Crystal, Space group, Case, Functional, Remark, Result
FeGe2LaRu, "I-4m2, tetragonal", "neutral point defect Vac_Ge, 25-atom simulation cell, with respect to the elemental phases", HSE06, doubtful: it includes the strain energy of another functional's geometry, ΔE_f -2.50 eV
Al3As5Ga2InP, "Cm, monoclinic", -, WC, -, V/N 23.7 Å³ per atom